DFT results

1. PtPd2Au in No. 123: HSE12s+SOC (remark: without LO-TO splitting) top zone-centre optical mode 199 cm-1
2. C12H4F4Cl2O2 in P-1, at 3 GPa: r2SCAN+D3(BJ) (remark: without LO-TO splitting) top zone-centre optical mode 3239 cm-1
3. C10HgMn2O10 in No. 2, +4.5% biaxial strain in the (010) plane, other dimensions held: rVV10 (remark: without LO-TO splitting) top zone-centre optical mode 2045 cm-1
4. RuCuAl2 in No. 123: PET-OMat-S (machine-learned potential) (remark: without LO-TO splitting) top zone-centre optical mode 412 cm-1
5. Cu2SnSiP4 in I-4: PET-OMat-S (machine-learned potential) (remark: without LO-TO splitting) top zone-centre optical mode 432 cm-1
6. ordered Na0.5Li0.5VS2 in No. 164: PBEsol (remark: without LO-TO splitting) top zone-centre optical mode 461 cm-1
7. MnNi2Al5 in No. 139: PBEsol (remark: without LO-TO splitting) top zone-centre optical mode 374 cm-1
8. NbVB6 in No. 8: HSE06 (remark: without LO-TO splitting) top zone-centre optical mode 871 cm-1
9. Sc5In4Sn in No. 123: PET-OMAD-S (machine-learned potential) (remark: without LO-TO splitting) top zone-centre optical mode 209 cm-1
10. SnF4 in No. 15, at 1 GPa: r2SCAN+D3(BJ) (remark: without LO-TO splitting) top zone-centre optical mode 550 cm-1
11. Co4Cu5 in No. 139: EAM (force field) (remark: without LO-TO splitting) top zone-centre optical mode 256 cm-1
12. Sr2Ir in I4/mcm: LDA (remark: without LO-TO splitting) top zone-centre optical mode 146 cm-1